Simulation summary

| formula | symmetry | case | method | V/N [A^3/atom] |
|---|---|---|---|---|
| Y4Co2Sn5 | C2/m, #12 | (010) plane strained biaxially by -0.5% | DFT-HSE06 | 22.9 |
| Cu2ZnZrS4 | Pmn21 | - | DFT-r2SCAN | 19.9 |